DFT results

At the DFT-PBE level, the orthorhombic NiGe(010) surface (7.0 Å film) shows a DOS within ~0.4 eV of E_F of 0.552 states/eV per atom. At the DFT (LDA) level, a film, in (110) orientation, of Na3Bi (about 13 Å thick, with Ag for the outermost Na) shows a work function φ of 3.71 eV. At the DFT-PBEsol level, the B1 TiC(001) surface (12.9 Å film) shows a γ_surf of 1.87 J m-2. When TiC (Fm-3m) is measured, the mean surface energy is 1.19 J/m² (polycrystal). According to r²SCAN+rVV10, a 2D form of ZrSnS4 (P2/m) (1 layer) has a cleaving energy of 0.27 J m-2.